DFT results

When Lu4N2S2Se (C2/m, #12) is calculated with PET-OMat-S (machine-learned potential), the V/N is 20.5 Å³/atom.